Computed values

Ag3SiTe4 (I-42m), (100) surface, 9.2 Å film
functional: DFT-HSE06
remark: doubtful
density of states within about 0.2 eV of the Fermi level: 0.180 states/eV per atom

(1 0 0)-oriented Zn₂Pd₅Mg surface (No. 139), film thickness 4.1 Å
functional: vdW-DF-C09
density of states within about 0.2 eV of the Fermi level: 0.182 states/eV per atom